Computed values

| crystal | symmetry | system | functional | remark | result |
|---|---|---|---|---|---|
| wurtzite aluminium nitride | - | complex formed by calcium substituting for aluminum and titanium substituting for aluminum, in its lowest form at each charge | HSE06 | not checked against measurements | relaxation volume in charge state +1 with the Fermi level at the valence band maximum 14.6 Å^3; Ω_rel for q = +1 with E_F at the conduction-band minimum 21.6 Å^3; strain derivative of the defect formation energy, dE_f/dε, for biaxial tension in the (001) plane, q = +1, E_F at the VBM -249 meV/%; dE_f/dε for uniaxial stress ∥ [100] (ε > 0 in tension, q = +1, E_F = E_VBM, min. over orientations) -99 meV/%; maximum strain derivative of the defect formation energy over orientations, uniaxial tension along [100], charge state +1, Fermi level at the VBM -82 meV/% |
| alpha-germanium | - | complex formed by substitutional bismuth and substitutional gallium, in its lowest form at each charge | DD-r2SCAN | - | relaxation volume in charge state 0 16.4 Å^3; formation energy sensitivity to equibiaxial tensile strain in the (001) plane for the defect with charge 0, ∂E_form/∂ε -98 meV/%; strain derivative of the defect formation energy under uniaxial tension along [110], charge state 0 -48 meV/% |
| alpha-Al2O3 | R-3c | F on O's site next to Hf on Al's site, in its lowest form at each charge | r2SCAN | not checked against measurements | relaxation volume in charge state -1 with the Fermi level at the valence band maximum 15.1 Å^3; Ω_rel for q = -1 with E_F at the conduction-band minimum 7.1 Å^3 |
| baddeleyite (zirconium(IV) oxide) | - | complex formed by aluminum substituting for zirconium and carbon substituting for oxygen, in its lowest form at each charge | r2SCAN | not checked against measurements | relaxation volume in charge state +1 with the Fermi level at the valence band maximum -0.6 Å^3; Ω_rel for q = +1 with E_F at the conduction-band minimum -0.4 Å^3; strain derivative of the defect formation energy, dE_f/dε, for biaxial tension in the (001) plane, q = +1, E_F at the VBM -82 meV/%; strain coefficient of the formation energy for uniaxial stress along [100], tension positive, charge state q = +1, E_F = VBM -75 meV/% |
| wurtzite GaN | P63mc | Zn on Ga's site next to interstitial Li, in its lowest form at each charge | DD-r2SCAN | not checked against measurements | relaxation volume in charge state 0 5.6 Å^3; formation energy sensitivity to equibiaxial tensile strain in the (001) plane for the defect with charge 0, ∂E_form/∂ε -120 meV/%; dE_f/dε for uniaxial stress ∥ [100] (ε > 0 in tension, q = 0, min. over orientations) -43 meV/%; rate of change of the formation energy with uniaxial-stress tensile strain along [100], q = 0, highest value over orientations -34 meV/% |
| cubic yttrium sesquioxide | Ia-3 | complex formed by germanium substituting for yttrium and an oxygen-site vacancy, in its lowest form at each charge | r2SCAN | not checked against measurements | relaxation volume in charge state +3 with the Fermi level at the valence band maximum -7.1 Å^3; Ω_rel for q = +3 with E_F at the conduction-band minimum 6.0 Å^3; lowest (most negative or least positive) strain derivative of the formation energy among defect orientations, (001) biaxial tension, charge state +3, Fermi level at the valence band maximum 60 meV/%; biaxial strain coefficient of the defect formation energy ((001) plane, tensile positive), highest value over all orientations, charge state +3, Fermi energy at the valence-band edge 69 meV/%; dE_f/dε for uniaxial stress ∥ [110] (ε > 0 in tension, q = +3, E_F = E_VBM, min. over orientations) -15 meV/%; maximum strain derivative of the defect formation energy over orientations, uniaxial tension along [110], charge state +3, Fermi level at the VBM 69 meV/% |
| zinc-blende ZnS | F-43m | interstitial Cl, in the lowest form on its migration path | r2SCAN | a rival form or path lies close; not checked against measurements | relaxation volume in charge state +1 with the Fermi level at the valence band maximum 30.2 Å^3; Ω_rel for q = +1 with E_F at the conduction-band minimum 39.6 Å^3 |
| hafnium zirconate (HfZrO4) | Pc | complex formed by carbon substituting for oxygen and gallium substituting for hafnium, an ordered alloy, in its lowest form at each charge | r2SCAN | not checked against measurements | relaxation volume in charge state +1 with the Fermi level at the valence band maximum 3.5 Å^3; Ω_rel for q = +1 with E_F at the conduction-band minimum 5.6 Å^3; strain derivative of the defect formation energy, dE_f/dε, for biaxial tension in the (001) plane, q = +1, E_F at the VBM 22 meV/%; strain coefficient of the formation energy for uniaxial stress along [100], tension positive, charge state q = +1, E_F = VBM -23 meV/% |